Simulation summary

- clean W(110), Mo(CO)6 adsorbed on a full inhibitor layer of hexafluoroacetylacetone (enol) (bound by Hhfac → C5HO2F6* + ½ H2; 2.0 per nm²), less one molecule per cell,, supercell area of 1.48 nm²: transition-state theory on r2SCAN+rVV10 (remark: not checked against measurements; with estimated vibrations) Arrhenius activation energy of molecular desorption (250 °C) 4.16 eV, log10 of the prefactor of molecular desorption in s⁻¹ (250 °C) 19.5, log10 of the rate constant of molecular desorption in s⁻¹ (150 °C) -30.0, log10 of the rate constant of molecular desorption in s⁻¹ (250 °C) -20.5, log10 of the rate constant of molecular desorption in s⁻¹ (350 °C) -14.1
- N2 adsorbed on the Al-terminated (110) surface of γ-TiAl: optB88-vdW//rev-vdW-DF2 (remark: the same calculation in rev-vdW-DF2 missed its lab check on binding energies) harmonic free energy of adsorption at 10 Pa (200 °C) -0.07 eV, harmonic free energy of adsorption at 10 Pa (300 °C) 0.18 eV, harmonic free energy of adsorption at 10 Pa (400 °C) 0.43 eV
- gaseous Zn(OAc)2, name: bis(acetato)zinc: ωB97X-D3(BJ) Hirshfeld charge on the Zn atom 0.63 e, Hirshfeld charge on each acetato ligand -0.31 e
- wurtzite GaN with Mg on 16.7% of the cation sites and Zr on 16.7% of the cation sites, (0001) film at 0% biaxial strain, one quasi-random Ga32Mg8Zr8N48 cell, single domain: DFT (LDA) (remark: not checked against measurements) piezoelectric constant e33 1.97 C/m², piezoelectric constant e31 -0.54 C/m², piezoelectric constant e15 -0.32 C/m², piezoelectric constant e31,f of a clamped film -1.49 C/m²
- monoclinic zirconia [P21/c], Cl at the O position, charge 0, spin 1/2, on the O site with 3 Zr at a mean 2.09 Å, about C1 symmetry, nucleus: Zr with 7 O at 2.06 to 2.30 Å, 5.58 Å from the atom with the most spin: hybrid DFT (HSE06) net spin on the atom (in its Voronoi cell) 0.005 electrons, net s spin on the atom (in its PAW sphere) 0.001 electrons, net d spin on the atom (in its PAW sphere) 0.003 electrons
- amorphous InGaZnO4 of low density (5.24 g/cm³), O atom (bonded to 2 Ga and 1 Zn; 3.38 Å from the defect) at interstitial H (charge -1; as H on metal; nearest metals In at 1.7 Å, Ga at 3.1 Å, Ga at 3.5 Å, Zn at 3.7 Å and Ga at 3.7 Å): DFT (r2SCAN) (remark: not checked against measurements; a learned potential made the glass; usually not the lowest form at this charge; without the cell's charged background, about 0.2 eV higher per unit of positive charge; with the core hole its sign may differ) initial-state O 1s binding-energy shift (relative to its element's mean in the defect-free film) -0.37 eV, initial-state O 1s binding-energy shift (relative to the same atom without the defect) 0.12 eV
- amorphous InGaZnO_x (In/Ga/Zn molar ratio 5/1/6), O atom (bonded to 1 In and 3 Zn; 3.94 Å from the defect) at interstitial H (charge +1; as a hydroxyl; nearest metals Zn at 2.5 Å, In at 2.6 Å, In at 2.7 Å, In at 3.1 Å and Ga at 3.2 Å): LAK on r2SCAN geometries (remark: such values missed their lab check; a learned potential made the glass) quadrupole coupling C_Q of ¹⁷O 2.02 MHz
- C [Fd-3m], Mg on C's site next to interstitial H, charge -1, atom: C with 3 C at 1.46 to 1.53 Å and 1 Mg at 1.78 Å, 1.8 Å from the defect: HSE06 ΔSCF on r2SCAN geometries (remark: such values missed their lab check) core-level C 1s binding-energy shift (relative to the perfect crystal) -3.97 eV
- Al adatom on Ta(110): transition-state theory on r2SCAN+rVV10 (remark: this method missed its lab check on barriers) rate per path of hopping in the easiest direction (25 °C) 1.4e+06 s⁻¹, rate per path of hopping in the easiest direction (100 °C) 2.9e+07 s⁻¹, rate per path of hopping in the easiest direction (250 °C) 9.3e+08 s⁻¹, rate per path of hopping in the easiest direction (400 °C) 6.4e+09 s⁻¹
- TiSi2 [Fddd], Au migration by the interstitial mechanism, axes a < b < c: RPBE on r2SCAN geometries (remark: not checked against measurements) migration barrier (along [110]) 0.83 eV, migration barrier (in all three dimensions) 0.92 eV, solution energy at the highest saddle (against bulk Au) 4.06 eV
- In3S4 [Fd-3m], r2SCAN-relaxed structure: LAK mean Fermi velocity 6.06 ×10⁵ m/s
- amorphous InGaZnO_x (In/Ga/Zn molar ratio 4/1/1), O atom (bonded to 2 In and 1 Ga at 1.83 to 2.15 Å), defect-free, melt-quenched sample 4: HSE06 on r2SCAN geometries (remark: such values missed their lab check; a learned potential made the glass) quadrupole coupling C_Q of ¹⁷O 5.13 MHz
- OH-terminated amorphous SiO2 (4.1 OH nm⁻²), reaction AcOH → OAc* + H* (by O-H scission, opening one of the surface's Si-O bonds; AcOH = acetic acid), supercell area of 1.45 nm²: rev-vdW-DF2//r2SCAN+rVV10 (remark: not checked against measurements; one patch of a glass that a learned potential made; the slab has a lower form) reaction energy (from the separated reactants to the adsorbed products) -0.66 eV
- clean Ru(0001), C atom (bonded to 2 F and C, and to Ru of the surface; C-F 1.35 to 1.36 Å, C-C 1.44 Å, C-surface Ru 2.07 Å) of intact adsorbed hexafluorobutadiene, θ = 0.99 nm⁻²: r2SCAN ΔSCF on r2SCAN+rVV10 geometries (remark: not checked against measurements) core-level C 1s binding-energy shift (relative to C bonded to 2 F and C in gaseous C4F6, after adding the adsorbate-free surface's work function) -3.23 eV, initial-state part of the C 1s shift (relative to C bonded to 2 F and C in gaseous C4F6, after adding the adsorbate-free surface's work function) -0.24 eV, final-state (screening) part of the C 1s shift (relative to C bonded to 2 F and C in gaseous C4F6, after adding the adsorbate-free surface's work function) -2.99 eV
- amorphous Al2O3 with a surface OH density of 7.2 nm⁻², surface Al atom (bonded to 4 O, and to C of the adsorbate; 1.5 Å below the adsorbate-free surface's top heavy atom) beside reacted ZnEt2 (split into C2H5Zn (on O) and C2H5 (on Al)), θ = 0.45 nm⁻²: r2SCAN ΔSCF on r2SCAN+rVV10 geometries (remark: its lab check passed, but had no case like this; one small patch, and a learned potential made the glass; the surface is metastable, as it has a lower form; its calibration, in a metal, may not carry over; other products may be lower) core-level Al 2p3/2 binding energy (from the vacuum level of the adsorbate-free surface, calibrated to one measured line) 78.88 eV
- Li8Pb3 [R-3m], r2SCAN-relaxed structure: r2SCAN + spin-orbit coupling + Boltzmann transport with a constant mean free path (remark: not checked against measurements) transverse orbital magnetoresistance Δρ/ρ (averaged over three axes, with field times mean free path at 100 T nm) 0.99 %, transverse orbital magnetoresistance Δρ/ρ (averaged over three axes, with field times mean free path at 1000 T nm) 43 %, longitudinal orbital magnetoresistance Δρ/ρ (averaged over three axes, with field times mean free path at 100 T nm) 0.44 %, longitudinal orbital magnetoresistance Δρ/ρ (averaged over three axes, with field times mean free path at 1000 T nm) 20 %
- amorphous In-Zn oxide (In:Zn = 1:1), Zn atom (neighbours O at 1.89, 1.90, 1.98 and 2.37 Å; nearest metal Zn at 2.81 Å; 2.37 Å from the defect) at interstitial H (charge +1; as a hydroxyl; nearest metals Zn at 2.4 Å, Zn at 2.6 Å, In at 2.6 Å, In at 2.8 Å and In at 3.0 Å): r2SCAN ΔSCF (remark: not checked against measurements; a learned potential made the glass; without the cell's charged background, about 0.2 eV higher per unit of positive charge) core-level Zn 2p binding-energy shift (relative to its element's mean in the defect-free film) 0.54 eV
- c-boron nitride, H at the N position, charge +2, defect conc. 1E20 cm-3, w/o free-carrier scattering: HSE06 (partly with r2SCAN force constants) + T-matrix and Boltzmann transport (remark: the same calculation in r2SCAN missed its lab check on dopants that give free carriers; from a small supercell, whose images affect the defect strongly; rough, as a distortion around the defect is nearly unstable) lattice thermal conductivity at 300 K (with only the defect's mass change) 790 W/(m K)
- Si(OEt)4 adsorbed on bare RuAl(110), coverage 1.00 per nm², intact: r2SCAN+rVV10 (remark: at best metastable, as a reacted form is lower in r2SCAN+rVV10) deformation energy of the surface 0.21 eV, deformation energy of the adsorbate 4.83 eV, interaction energy of the deformed adsorbate and surface -7.03 eV, nonlocal dispersion term of the adsorption energy -1.13 eV
- gas-phase dissociative ionization e⁻ + AlMe(OMe) → AlMe⁺ + OCH3 + 2 e⁻: CCSD(T)//ωB97X-D3(BJ) (remark: not checked against measurements) thermochemical threshold energy at 0 K 11.23 eV
- NH3 adsorbed on bare tetragonal SrTiO3(001), TiO2-ended, coverage 0.83 per nm², intact: ωB97M-V//r2SCAN+rVV10 (remark: the real surface's reconstruction is left out) adsorption energy (negative if bound) -1.27 eV
- adsorbed BH2Br on Mo(110): rev-vdW-DF2 (remark: some starts fell apart, so it may be short-lived) zero-point energy change on adsorption 0.02 eV, net Bader charge on the adsorbate -0.75 e, work function change on adsorption (one adsorbate per 1.12 nm²) -0.16 eV, highest harmonic wavenumber of the adsorbate 2007 cm-1
- the gas-phase reaction Sn(nPr)4 → Sn(nPr)3 + nPr: a collision-limit estimate on ωB97M(2)//PBE0-D3(BJ) (remark: not checked against measurements) log10 of an upper bound on the high-pressure rate constant in s⁻¹ (200 °C) -9.6, log10 of an upper bound on the high-pressure rate constant in s⁻¹ (300 °C) -4.1, log10 of an upper bound on the high-pressure rate constant in s⁻¹ (400 °C) -0.2
- titanium trialuminide [I4/mmm], interstitial H (H_{i}) diffusion, excluding tunneling effects, slowest principal axis of D, parallel to [001]: RPBE + harmonic transition-state theory on rescaled r2SCAN geometries and vibrations (remark: not checked against measurements) log10 of the diffusivity in m²/s (100 °C) -17.2, log10 of the diffusivity in m²/s (400 °C) -11.8, log10 of the diffusivity in m²/s (800 °C) -9.4, activation energy of diffusion (Arrhenius slope at 400 °C) 0.88 eV, log10 of the diffusion prefactor D0 in m²/s (400 °C) -5.2